{"formula": "Y₂Sc₄Sn₃O₂", "sg": "I4/mmm", "xc": "r2SCAN", "site moments (Y) [μB]": 0.04, "site moments (Sc) [μB]": 0.04}